Calculated properties

formula  space group  functional  permittivity at 633 nm (ε1)  permittivity at 633 nm (ε2)
tetragonal Pd₉InSb₂  P4/mmm  r²SCAN  -8.1  33